Simulation summary

| Crystal | Symmetry | System | Method | Remark | Isotropic ²⁷Al HFCC [MHz] | ²⁷Al anisotropic hyperfine constant b (A∥ = a + 2b) [MHz] |
|---|---|---|---|---|---|---|
| wurtzite AlN | P63mc | Mg on Al's site next to Zr on Al's site, charge -1, spin 1/2, about Cs symmetry, nucleus: Al with 4 N at 1.87 to 1.88 Å, 2.96 Å from the atom with the most spin, mean of 2 alike | PBEsol on HSE06 geometries | the isotropic part lacks core polarization | 17.2 | 0.60 |
| corundum (alumina) | - | defect pair of O-site C and Al-site Ge, charge +1, spin 1, about C1 symmetry, nucleus: Al with 5 O at 1.84 to 1.97 Å and 1 C at 1.98 Å, 1.98 Å from the atom with the most spin | HSE | the isotropic part lacks core polarization | 17.5 | 5.18 |